r2SCAN+rVV10 gives the band of the umbrella of CH3 bonded to Si (8 modes per cell) on α-cristobalite SiO2(101) with 4.9 Si-CH3 per nm² (1.6 nm² cell) (remark: not checked against measurements) an infrared intensity per cell for polarization perpendicular to the surface of 170 km/mol.

GGA-PBEsol predicts that the band of the bend of OH bonded to Al and In (the higher in wavenumber of 2 such; one mode per cell) at the reacting site after the step O-AlCl2* + H2O → O-AlCl(OH)* + HCl (earlier: AlCl3 monomer binds at O-H and loses Cl as HCl) on amorphous InGaZnO4 with 6.9 OH per nm² (1.2 nm² cell) (remark: not checked against measurements; one small patch, and a learned potential made the glass; the product may have lower forms) has an infrared intensity per cell for polarization perpendicular to the surface of 5.1 km/mol.

GGA-PBEsol predicts that the band of the antisymmetric deformation of CH3 bonded to N (4 modes per cell) at the reacting site after the step Si-H* + Mo(NtBu)2(NMe2)2 → Si-Mo(NtBu)2(NMe2)* + HNMe2 on hydrogen-terminated silicon (100)-(2×1) with one hydrogen atom at each end of every dimer (1.2 nm² cell) (remark: not checked against measurements; the product may have lower forms; rough, from few k-points) has an infrared intensity per cell, sum of the two in-plane polarizations of 31 km/mol.

GGA-PBEsol gives the band of the wag of NH2 bonded to Si (mixed with the bend of NH bonded to Hf and Si; motion of the slab's own bonds; the lower in wavenumber of 2 such; one mode per cell) at the reacting site after the step N-H* + HfCl4 → N-HfCl3* + HCl on β-Si3N4(10-10) surface terminated with 4.5 NH2 and 4.5 NH per nm² (1.3 nm² cell) (remark: not checked against measurements; the product may have lower forms; rough, from few k-points) an infrared intensity per cell, sum of the two in-plane polarizations of 48 km/mol.

GGA-PBEsol gives the band of the symmetric stretch of H bonded to B and Ru (the higher in wavenumber of 2 such; one mode per cell) at the reacting site after the step BH3 → BH2* + H* on clean Ru(0001) (1.0 nm² cell) (remark: not checked against measurements; the product may have lower forms) an infrared intensity per cell for polarization perpendicular to the surface of 0.0 km/mol.